Calculated properties

With r2SCAN on HSE06 geometries, we obtain for the W–vacancy complex (W_Hf–v_O) in baddeleyite-type HfO2 (charge +1, spin 1/2, on the O site with 4 Hf at a mean 2.20 Å, about C1 symmetry, nucleus: Hf with 7 O at 2.03 to 2.25 Å, 3.34 Å from the atom with the most spin) an atomic spin population (Voronoi partitioning) of 0.002 electrons.